Simulation summary

| formula | system | functional | remark | result |
|---|---|---|---|---|
| reaction Al(C2H5)2(acac)* → Al(C2H5)(acac)* + C2H5* on Al/Cu-terminated θ-CuAl2(101) | acac: acetylacetonate | RPBE//rev-vdW-DF2 | this method puts whole depositions too far uphill | reaction energy at infinite separation of the adsorbed species -0.62 eV |
| amorphous Si3N4 slab bearing 4.3 NH2 and 4.3 NH per square nanometer of surface | etch step (*N)Si(OH)3 + H2O(g) → *NH + Si(OH)4(g) (H2O breaking the last Si-N back bond, with a neighbouring group of the surface as the proton's relay; once the site has reacted with 2 H2O), four-coordinate Si site, Si-O = 1.63/1.64/1.64 Å and Si-N = 1.71 Å in the initial state, 1.71 Å bond dissociates, 1.16 nm² periodic cell | r²SCAN+rVV10 | not checked against measurements; its edge-sharing tetrahedra may be unusually reactive; one patch of a glass that a learned potential made; one site of one small amorphous model; the surface is metastable, as it has a lower form | reaction energy from separated reactants to separated products 0.73 eV; relative energy of the adsorbed product state (separated reactants = 0) -0.45 eV |
| the reaction SiH4* + F* → SiH3* + HF* on Si-terminated NbSi2(10-12) precovered with 16.3 F per nm² | 1.53 nm² cell | optB88-vdW//rev-vdW-DF2 | not checked against measurements; the surface itself rearranges; it may split as it lands; the layer rearranges into a higher form than its reference, and a lower one may exist; the layer has a lower arrangement that the search missed; may include a further rebuilding of the surface | reaction energy at infinite separation of the adsorbed species 1.54 eV |
| CH2* → CH* + H* (MnP-type RhSi(011), b < a < c, Si-terminated, precovered with 12.6 Si nm⁻²) | A = 1.58 nm² | optB88-vdW//rev-vdW-DF2 | not checked against measurements; the search may have missed a lower arrangement of the layer | reaction energy at infinite separation of the adsorbed species -0.40 eV |
| HCHO* → HCO* + H* on Ru(0001) precovered with 1.3 dmbd nm⁻² | 1.59 nm² cell, dmbd: 2,3-dimethylbutadiene | rev-vdW-DF2 | not checked against measurements; an adsorbed state may be short-lived | reaction energy at infinite separation of the adsorbed species -0.30 eV |
| HCOOH(ads) → COOH(ads) + H(ads) on Rh(211) with 1.7 nm⁻² of preadsorbed hexafluoroacetylacetonate | 1.78 nm² cell, hfac: hexafluoroacetylacetonate | r²SCAN+rVV10//rev-vdW-DF2 | not checked against measurements; the layer has a lower arrangement that the search missed; the search may have missed a lower arrangement of the layer; the slab's lower magnetic state isn't used | reaction energy at infinite separation of the adsorbed species -0.73 eV |
| amorphous SiO2 (low density) | reaction Si-O + H2 → Si-H + H-O of one molecule with one Si-O bond, for one 1.64 Å Si–O bond selected for low product energy, attacked Si coordinated by 4 O, leaving O by 2 Si, Si–O–Si angle 134° | r²SCAN on r²SCAN+rVV10 geometries | the same calculation in r2SCAN+rVV10 missed its lab check on reaction energies; the glass is a bond-switching model | Δ_rE relative to the infinitely separated molecule and glass, negative if exoergic 0.51 eV |
| reaction Al(MeCp)I* → AlI* + (MeCp)* on Al-terminated D023-ZrAl3(110) | - | optB88-vdW//rev-vdW-DF2 | this method puts whole depositions too far uphill | reaction energy at infinite separation of the adsorbed species 0.23 eV |
| reaction Ti(N(CH3)2)2Cl2* + SiI3* → Ti(N(CH3)2)2Cl* + SiClI3* on Si/Ti-terminated Ti5Si3(0001) | - | r²SCAN+rVV10//rev-vdW-DF2 | this method puts whole depositions too far uphill; run without spin, with rev-vdW-DF2's change with spin added; the program warned about an electronic state; an adsorbed state has a lower form, perhaps behind a barrier; a pose with a barely broken bond is lower | reaction energy at infinite separation of the adsorbed species 2.41 eV |
| AlN(10-10), with one NH2 on each top Al and one H on each top N | reaction N-H* + N-Al(NH2)2* → (N)2Al(NH2)* + NH3 (condensation; following N-H* + AlMe3 → N-AlMe2* + CH4 and then N-AlMe2* + NH3 → N-AlMe(NH2)* + CH4 and then N-AlMe(NH2)* + NH3 → N-Al(NH2)2* + CH4; the grafted Al is bonded to one N and one NH2 of the surface), 0.93 nm² cell | r²SCAN+rVV10 | not checked against measurements | reaction energy to the infinitely separated products, at the most favorable site found 1.65 eV |
| clean (10-10) surface of GaN | reaction Zn(C2H5)2(g) → ZnC2H5* + C2H5* (dissociative adsorption; ZnC2H5 goes to the N atom and C2H5 to the Ga atom) at two top atoms that face each other across a trough (bare Ga and bare N), surface supercell of 1.32 nm² | ωB97M-V//r²SCAN+rVV10 | not checked against measurements | reaction energy ΔE, separated reactants → product -2.29 eV |
| amorphous La2Hf2O7 | reaction Hf-O + H2O → Hf-OH + H-O of one molecule with one Hf-O bond, at one 2.03 Å bond picked for a low transition state, with the attacked Hf bonded to 6 O, and the leaving O to 1 Hf and 3 La at angles of 87°, 95° and 96° to the bond | r²SCAN+rVV10 | this method missed its lab check on reaction energies; a learned potential made the glass; other bonds change too; the search is unsure in glasses with a metal; the molecule falls apart with no barrier; the attacked bond doesn't fully break; the energy may include a settling of the glass | Δ_rE relative to the infinitely separated molecule and glass, negative if exoergic -0.62 eV |